{"formula": "ordered Ge₀.₂₅Si₀.₇₅", "sg": "R3̄", "case": "uniaxial strain ∥ [0001]: +1%", "xc": "PET-OMAD-S (machine-learned potential)", "energy relative to the unstrained structure [meV atom⁻¹]": 0.484, "uniaxial stress (+ tensile, − compressive) [GPa]": 0.851}
{"formula": "GaSc₂N₃", "sg": "I4/mmm", "case": "ε_biax = -1% in the (001) plane", "xc": "PBEsol on HSE06 bands + spin-orbit coupling", "directionally averaged electron mobility at 300 K [cm²/Vs]": 238.8, "average electron mobility in the strained plane at 300 K [cm²/Vs]": 349.6, "electron mobility μ_⊥ (perpendicular to the strained plane, T = 300 K) [cm²/Vs]": 17.40, "hole mobility μ_h at 300 K (averaged over directions) [cm²/Vs]": 169.7, "300 K average hole mobility in the plane of the applied strain [cm²/Vs]": 210.1, "mobility of holes along the normal to the strained plane at T = 300 K [cm²/Vs]": 89.01}